Simulation summary

C$_{12}$H$_{12}$CoN$_4$O$_4$ [C2/c] by r²SCAN+rVV10 shifted to the HSE06 gap -> refractive index extrapolated to infinite wavelength 1.72, high-frequency dielectric constant 2.96, real refractive index (589 nm) 1.75, birefringence Δn at long wavelengths 0.170, refractive-index anisotropy at 589 nm 0.185, Abbe coefficient 29
Ca1 Ni1 Zn1 [C2/m] by r2SCAN -> elastic stiffness constant C$_{46}$ 11.5 GPa
Cr5 Ni1 V6 [Immm] by r2SCAN -> unscreened plasma frequency 4.17 eV, v$_F$,rms 3.33 ×10⁵ m/s, product of resistivity and mean free path 11.2 ×10⁻¹⁶ Ω m², minimum plasma energy ħω_p 3.68 eV, largest principal plasma frequency 4.71 eV, resistivity × MFP along the best axis 8.91 ×10⁻¹⁶ Ω m²
RbLu(SeO3)2 [P63mc] by r²SCAN shifted to the HSE06 gap -> n$_o$(589 nm) 1.82, n$_c$(589 nm) 1.66
CoCu [P-3m1] by r2SCAN -> N(E$_F$) 0.59 per eV per atom
Fr2NaCeF6 [Fm-3m] by r²SCAN+U -> cell volume per atom 20.1 Å3/atom
Na2 O6 Si1 U1 [P4$_2$/m] by r2SCAN -> EFG V$_{zz}$ (U) 90.1 ×10²¹ V/m², U quadrupolar asymmetry parameter η$_Q$ 0.68, EFG V$_{zz}$ (Si) 1.29 ×10²¹ V/m², Si quadrupolar asymmetry parameter η$_Q$ 0.00
Ag1 In1 La2 [P4/mmm] by r2SCAN -> ρλ along the worst axis 22.2 ×10⁻¹⁶ Ω m², degree of transport spin polarisation -17 %
Ag8Al2Sn [C2/m] by r2SCAN -> unscreened plasma frequency 6.94 eV, v$_F$,rms 11.1 ×10⁵ m/s, product of resistivity and mean free path 11.7 ×10⁻¹⁶ Ω m², minimum plasma energy ħω_p 6.82 eV, largest principal plasma frequency 7.14 eV, resistivity × MFP along the best axis 11.2 ×10⁻¹⁶ Ω m²
H1 Na1 Ni1 O7 P2 [P$\bar{1}$] by r²SCAN+U -> cell volume per atom 10.6 Å3/atom
Sc5Ni2Al4 [Pbam] by r2SCAN -> E$_f$ -0.57 eV atom⁻¹
O3 Y2 [Pbca] by r2SCAN -> energy above hull (E$_{hull}$) 58 meV per atom, atomisation energy per atom 7.17 eV atom⁻¹, density 5.24 g/cm³; vs measured: O3 Y2 (Ia-3): cohesive energy = 7.257 eV per atom (heats of formation); O3 Y2 (bcc, Ia-3): density = 5.03 g/cm³
P1 S4 Sb1 [C222$_1$] by r²SCAN+rVV10 -> hole eff. mass (a direction) 0.86 m0, effective mass of holes in the c direction 1.0 m0, effective hole mass parallel to b 3.9 m0
La3Ag7Si4 [C2/m] by r2SCAN -> La 5d PDOS per atom integrated over occupied states 2.3, centre of gravity of the occupied La 5d states with respect to the Fermi energy -2.52 eV, La 4f PDOS per atom integrated over occupied states 0.2, centre of gravity of the occupied La 4f states with respect to the Fermi energy -1.91 eV, Ag 4d PDOS per atom integrated over occupied states 9.7, centre of gravity of the occupied Ag 4d states with respect to the Fermi energy -5.15 eV
C6H7O2P [Pna21] by r²SCAN+rVV10 -> bulk/shear modulus ratio 2.18, longitudinal speed of sound 3.54 km s⁻¹, transverse wave speed c$_T$ 1.89 km s⁻¹, average sound velocity 2.11 km s⁻¹, Debye temperature (Θ$_D$) 297 K, glass limit of κ$_{lat}$ 0.91 W/m·K
Cu1 Ga2 Ir4 Sc1 [P4/mmm] by r2SCAN -> unscreened plasma frequency 4.43 eV, v$_F$,rms 6.01 ×10⁵ m/s, product of resistivity and mean free path 15.6 ×10⁻¹⁶ Ω m², minimum plasma energy ħω_p 4.37 eV, largest principal plasma frequency 4.54 eV, resistivity × MFP along the best axis 15.3 ×10⁻¹⁶ Ω m²
Ca3P3N7 [P2/c] by r2SCAN -> cell volume per atom 12.3 Å3/atom
Ba16 N19 Nb5 [P$\bar{1}$] by r2SCAN -> elastic stiffness constant C$_{44}$ 25.9 GPa, elastic stiffness constant C$_{55}$ 27.2 GPa, elastic stiffness constant C$_{66}$ 29.5 GPa, elastic stiffness constant C$_{14}$ -0.3 GPa, elastic stiffness constant C$_{15}$ -1.4 GPa, elastic stiffness constant C$_{16}$ 2.4 GPa
Ca6 Ge2 Sn1 [Immm] by r2SCAN -> density of states at the Fermi energy including spin-orbit interaction 0.20 per eV per atom
As1 Fe1 Ge1 O1 [P4/nmm] by r²SCAN+rVV10 -> average net Bader charge per Fe atom 1.34 e, average net Bader charge per Ge atom 0.30 e, average net Bader charge per As atom -0.31 e, average net Bader charge per O atom -1.33 e
AgS3Br [P-1] by HSE06 -> theoretical bandgap energy 2.44 eV
Cd2 Cl7 Cs1 Na2 [I4/mmm] by r²SCAN+rVV10 -> minimum cadmium–chlorine bond distance d$_{min}$ 2.56 Å, minimum sodium–chlorine bond distance d$_{min}$ 2.68 Å, minimum cesium–chlorine bond distance d$_{min}$ 3.70 Å
AgMgNiF6 [C2/c] by r²SCAN+U -> VB effective density of states at 300 K 1.5e+20 per cm³, valence-band separation E$_{v1}$ − E$_{v2}$ within the VBM spin channel 0.07 eV, splitting between the highest spin-up and highest spin-down valence states 0.36 eV
Cl1 H3 Pu2 [P$\bar{3}$m1] by r2SCAN -> abs. cross section per particle volume (small sphere in water, 400–700 nm) 19 μm²/μm³, abs. cross section per particle volume (small sphere in water, 700–1350 nm) 6.1 μm²/μm³
Cs1 S4 Sr1 V1 [P2$_1$/m] by r²SCAN+rVV10 -> cell volume per atom 28.4 Å3/atom
Cr3 Mo1 [Fm$\bar{3}$m] by r2SCAN -> magnetization M 0.02 μB per atom
Co1 Fe4 Ta1 [F$\bar{4}$3m] by r2SCAN -> magnetization M 1.66 μB per atom
Sc5Rh [C2/m] by r2SCAN -> d(log moment)/d(log volume) 0.46, bulk modulus B 67.6 GPa
Br3 Cl3 Gd1 K3 [R3] by r²SCAN+rVV10 -> basal-plane hole effective mass 5.9 m0, effective mass of holes in the c direction 41 m0
Bi1 Ga1 H1 K1 [P3m1] by r²SCAN+rVV10 -> energy above hull (E$_{hull}$) 0.0 meV per atom, atomisation energy per atom 2.55 eV atom⁻¹, density 5.24 g/cm³, DFT+SOC formation energy -0.326 eV atom⁻¹
KBaSbO4 [I4mm] by r2SCAN -> valence-band separation E$_{v1}$ − E$_{v2}$ 0.00 eV
Au2AgAl [I4/mmm] by r2SCAN -> cell volume per atom 16.7 Å3/atom